{"compound": "β-Ga2O3", "space_group": "C2/m", "system": "C on O's site next to Ge on Ga's site, charge 0, at a 3-fold site of O and a 4-fold site of Ga, C1 symmetry", "method": "RPBE at r2SCAN's lattice", "C-Ge bond distance at the defect site [Å]": 1.831}
{"compound": "alpha-Al₂O₃", "system": "Ge_Al–C_O pair, C1-symmetric defect with net charge +1", "method": "r2SCAN meta-GGA", "C-Ge bond distance at the defect site [Å]": 1.859, "net integrated spin magnetization [μ_B]": 2}